When Y2Co5P2 (space group P4/mmm) (+3% biaxial strain in the (001) plane, other dimensions held) is calculated with optB86b-vdW, the theoretical band gap is 0.00 eV.